{"formula": "β-gallium oxide", "case": "O-Sn pair (Oᵢ–Sn(Ga))", "xc": "HSE06", "binding energy Eb (Fermi level at the host's own trapped hole's level, energy released on pairing) [eV]": -0.45, "binding energy Eb (EF at the CBM, energy released on pairing) [eV]": 1.23, "binding energy Eb (neutral pair from neutral constituents, energy released on pairing) [eV]": 1.28}
{"formula": "skutterudite iridium triphosphide", "case": "(110) slab, outermost layer P, subsurface 2 P, from the bulk band edges", "xc": "HSE06", "ionization potential [eV]": 4.64}
{"formula": "DyB₂C₂", "sg": "P4/mbm, no. 127", "case": "(100) slab, outermost layer Dy, subsurface B", "xc": "r2SCAN", "vacuum work function [eV]": 2.75}
{"formula": "Ta₀.₂₆₇Fe₀.₇₃₃B", "sg": "Cmcm, no. 63", "case": "random alloy", "xc": "r2SCAN", "average nearest-neighbor distance d(Fe–B) [Å]": 2.25, "average nearest-neighbor distance d(Ta–B) [Å]": 2.32}
{"formula": "o-hafnium oxide", "sg": "Pca2₁, no. 29", "case": "vacancy-Mg pair (V(O)–Mg(Hf))", "xc": "r2SCAN", "charge-state transition level (0/-) referenced to the VBM [eV]": 3.67, "charge-state transition level (-/2-) referenced to the VBM [eV]": 3.82, "charge-state transition level (2-/4-) referenced to the VBM [eV]": 4.88}
{"formula": "Be₂Sn₂AsP₃", "sg": "C2, no. 5", "case": "(001) slab, outermost layer a half-occupied layer of As, subsurface Sn, from the bulk band edges", "xc": "HSE06", "E_vac − E_CBM [eV]": 3.55}
{"formula": "Ba₃In₂P₄", "sg": "C2/c, no. 15", "case": "vacancy on the Ba sublattice (V(Ba)), on the 4e position, fractional coordinates 0, 0.1, 0.25", "xc": "r²SCAN+rVV10 with HSE06 band edges", "zero-phonon line for electron capture in charge state +4 [eV]": 1.41, "Franck-Condon shift dFC for capture of an electron by a center of charge +4 [eV]": 0.66, "⟨ħω⟩ (e⁻ capture, initial q = +4) [meV]": 9, "lower bound on the Huang–Rhys factor S for electron capture in charge state +4": 72.9, "classical activation energy for non-radiative electron capture by a centre of charge +4 [eV]": 0.22, "emission peak energy for radiative electron capture in charge state +4 [eV]": 0.76}
{"formula": "Y4Mg3Ru2", "sg": "P2/m", "case": "(100) surface, ending in half a plane of Mg over Y", "xc": "r2SCAN", "vacuum work function [eV]": 2.75}
{"formula": "actinium chloride", "sg": "P6₃/m, no. 176", "case": "interstitial Cl (Clᵢ)", "xc": "r²SCAN+rVV10 with HSE06 band edges", "remark": "further charges may be stable", "full width at half maximum of the emission band at 300 K for electron capture at charge 0 [eV]": 0.58}
{"formula": "trirutile-type Al₂TeO₆", "case": "(101) slab, outermost layer O, subsurface Al, O, O and Te, from the bulk band edges", "xc": "r2SCAN", "ionization potential [eV]": 7.37}
{"formula": "La3Ga5SnO14", "sg": "P321", "case": "Sn vacancy", "xc": "HSE06", "remark": "By its imaginary polar vibration the perfect crystal would distort at 0 K, and these numbers are for the undistorted form", "charge-state transition level (+/0) referenced to the VBM [eV]": 1.19, "charge-state transition level (+/0) under the CBM [eV]": 3.99, "charge-state transition level (0/-) referenced to the VBM [eV]": 1.80, "charge-state transition level (0/-) under the CBM [eV]": 3.38}
{"formula": "Al4B6O15", "sg": "R3", "case": "interstitial H", "xc": "HSE06", "charge-state transition level (+/-) referenced to the VBM [eV]": 3.96, "charge-state transition level (+/-) under the CBM [eV]": 3.81}
{"formula": "Cd₃BeTe₄", "sg": "I4̄2m, no. 121", "case": "substitutional F on the Te site (F(Te))", "xc": "HSE06", "charge-state transition level (+/-) referenced to the VBM [eV]": 1.25, "charge-state transition level (+/-) under the CBM [eV]": 0.82}
{"formula": "cubic perovskite RbPbCl3", "sg": "Pm-3m", "case": "(100) surface, ending in RbCl over PbCl2 and, on the other side, ending in PbCl2 over RbCl", "xc": "r²SCAN+rVV10", "mean direction-averaged surface stress (tensile positive) [N/m]": 0.1}
{"formula": "CaGa₄", "sg": "C2/m, no. 12", "case": "dilute Zr solute", "xc": "r2SCAN", "remark": "it replaces Ga; with a chemical potential of -0.17 eV for the replaced atom", "solution enthalpy referenced to the pure solute element [eV]": 0.17}
{"formula": "AuV₂S₄", "sg": "Imm2, no. 44", "case": "(010) slab, outermost layer a half-occupied layer of Au, subsurface 2 S", "xc": "r2SCAN", "sphere-integrated magnetic moment of the topmost vanadium atoms [Bohr magnetons]": 0.82}
{"formula": "Nb₁.₂₅Ta₃.₇₅Si₃", "sg": "I4/mcm, no. 140", "case": "random alloy", "xc": "r2SCAN", "ΔH_mix [meV per atom]": -1.2, "regular-solution interaction parameter [eV per shared site]": -0.010, "crystallographic density Dx [g/cc]": 11.5, "excess volume relative to Vegard's law [%]": 0.0}
{"formula": "La₃AlO₆", "sg": "Cmc2₁, no. 36", "case": "substitutional Fe on the Al site (Fe(Al))", "xc": "r²SCAN with HSE06 band edges", "number of unpaired electrons in the +3 charge state": 2, "number of unpaired electrons in the +2 charge state": 3, "number of unpaired electrons in the +1 charge state": 4, "number of unpaired electrons in the 0 charge state": 5, "number of unpaired electrons in the -1 charge state": 4, "number of unpaired electrons in the -2 charge state": 3}
{"formula": "cesium hexachlorogermanate", "sg": "Fm3̄m, no. 225", "case": "substitutional As on the Ge site (As(Ge))", "xc": "r²SCAN+rVV10 with HSE06 band edges", "number of unpaired electrons in the +1 charge state": 0.00, "number of unpaired electrons in the 0 charge state": 1, "number of unpaired electrons in the -1 charge state": 0.00}
{"formula": "wurtzite gallium nitride", "case": "Be-As pair (Beᵢ–As(N))", "xc": "HSE06", "binding energy Eb (As(N)× + Beᵢ•• -> (As(N)-Beᵢ)••, energy released on pairing) [eV]": 0.10}
{"formula": "MgAl2O4 spinel", "sg": "Fd-3m", "case": "Mg vacancy", "xc": "r²SCAN with HSE06 band edges", "charge-state transition level (-/2-) referenced to the VBM [eV]": 2.92, "charge-state transition level (-/2-) under the CBM [eV]": 4.26}
{"formula": "barium titanium selenide", "sg": "P6₃/mmc, no. 194", "case": "(101̄1) slab, outermost layer BaSe, subsurface Ti and, on the other side, outermost layer 2 Se, subsurface Ti", "xc": "r²SCAN+rVV10", "mean specific surface energy [J/m²]": 0.55, "mean direction-averaged surface stress (tensile positive) [N/m]": 0.7}
{"formula": "Ca₅Ga₆O₁₄", "sg": "Cmc2₁, no. 36", "case": "substitutional F on the O site (F(O)), Wyckoff position 8b at (0.16, 0.15, 0.91)", "xc": "r²SCAN with HSE06 band edges", "charge-state transition level (+/0) referenced to the VBM [eV]": 4.14, "charge-state transition level (+/0) under the CBM [eV]": 0.77}
{"formula": "full-Heusler Ru₂TiGe", "case": "(111) slab, outermost layer Ru, subsurface Ti and, on the other side, outermost layer Ge, subsurface Ru", "xc": "r2SCAN", "mean specific surface energy [J/m²]": 3.01, "mean direction-averaged surface stress (tensile positive) [N/m]": 2.0}